First-principles data

Crystal  Space group  System  Theory  Work function [eV]
(010) Cu2NiSn surface  P2_1/m  4.3-Å-thick slab  AM05  4.4